Computed values

RuO₄ (ruthenium tetroxide) in C2/c, ε_biax = -2% in the (100) plane
functional: rev-vdW-DF2
remark: doubtful
hole effective mass (harmonic mean over directions): 2.554 m_0

ZnLiKO₂ in C2/m, +1.2% uniaxial strain parallel to [001]
functional: SevenNet-l3i5 (machine-learned potential)
strain energy per atom: 0.556 meV per atom
stress along the uniaxial loading direction (positive for tension): 1.102 GPa

NiAs-type vanadium monosulfide in P6₃/mmc, at a pressure of 7.5 GPa
functional: DFT-LDA
near-Fermi-level density of states (DOS, window half-width ≈ 0.2 eV): 0.712 states/eV per atom
⟨v_F⟩: 3.777 10⁵ m/s

W₅Ge in Cmmm, same cell size and shape as V₅Ge
functional: GGA-PBEsol
near-Fermi-level density of states (DOS, window half-width ≈ 0.2 eV): 0.596 states/eV per atom

SiO₂ (silica) in I4₁/amd
functional: GGA-PBEsol
ρ: 3.844 g cm⁻³
mean nearest-neighbor separation: 1.766 Å
cell length a: 3.501 Å
lattice parameter c: 8.471 Å
minimum distance from Si to any other atom: 1.766 Å
lab value: SiO2 (amorphous, fused quartz glass): density 2.2 g/cm³ (293 K)

CaMnO₃ (calcium manganite) in Cmcm
functional: PBEsol+SOC
net spin moment: 0.60 μ_B/atom

Mn₂GeCl₆ in C2/m
functional: r2SCAN+rVV10
V/N: 23.6 Å^3/atom

Pt6Te5S in R32
functional: HSE
V/N: 20.8 Å^3/atom

Ni₆AlZr in P4/mmm
functional: MACE-MPA-0 (machine-learned potential)
remark: without LO-TO splitting
top zone-centre optical mode: 282 1/cm

CoRh₇ in Fm3̄m
functional: GGA-PBEsol
remark: not the ground state
wavenumber of the lowest-lying optical phonon at the Brillouin zone centre (negative if imaginary): 116.7 1/cm

C12H14Cl2N2O8 in P-1, at 1.5 GPa
functional: GW (G0W0@r2SCAN)
theoretical E_gap: 6.16 eV

GeSnO₄ in C2
functional: r²SCAN
remark: doubtful
hole effective mass (harmonic mean over directions): 4.562 m_0